First-principles data

formula  symmetry  theory  result
Zr2Ge3  C2221  DFT-r2SCAN  enthalpy of formation -0.7 eV per atom
Ca7B2  P4/mmm  DFT-r2SCAN  volume per atom 35 Å³ per atom
K3CaY3Te7  R3m  r²SCAN+rVV10  net spin moment 0.0 μ_B/atom
RbBe(BF4)F2  Pm  DFT-r2SCAN  crystal density 2.40 g cm⁻³; decomposition energy (negative if stable) 112 meV atom⁻¹; cohesive energy of the solid 5.00 eV per atom